DFT results

MoIr (P4/mmm, no. 123); r2SCAN-L; electronic DOS in a window of about ±0.2 eV centered on the Fermi energy: 0.512 states/eV per atom; average electron speed at the Fermi level: 7.350 10⁵ m/s
Hf4TiN5 (I4/m, no. 87), (100) face, thickness t = 14.1 Å; r2SCAN; electronic DOS in a window of about ±0.2 eV centered on the Fermi energy: 0.379 states/eV per atom
TiRh2Al (I4/mmm, no. 139), (100) face, thickness t = 6.2 Å; HISS; electronic DOS in a window of about ±0.2 eV centered on the Fermi energy: 0.654 states/eV per atom
CaMgY2 (P4/mmm), (110) surface, 7.9 Å film; r2SCAN+SOC; electronic DOS in a window of about ±0.2 eV centered on the Fermi energy: 1.293 states/eV per atom
Ni2B (Fm-3m, no. 225), (311) face, thickness t = 8.7 Å; vdW-DF2; electronic DOS in a window of about ±0.2 eV centered on the Fermi energy: 0.397 states/eV per atom
Sr8Ca (I4/mmm, no. 139); r2SCAN; electronic DOS in a window of about ±0.2 eV centered on the Fermi energy: 1.238 states/eV per atom
LaNiAgSi2 (P4/nmm, no. 129); PBEsol; electronic DOS in a window of about ±0.2 eV centered on the Fermi energy: 0.349 states/eV per atom; modulus of rigidity (Hill average): 69.98 GPa; E_Hill: 176.4 GPa; elastic stiffness coefficient c11: 211.7 GPa; elastic stiffness coefficient c12: 62.08 GPa; elastic stiffness coefficient c13: 90.35 GPa
HgTl (Pm-3m, no. 221), (110) face, thickness t = 10.6 Å; HSE03+SOC (remark: doubtful); electronic DOS in a window of about ±0.2 eV centered on the Fermi energy: 0.494 states/eV per atom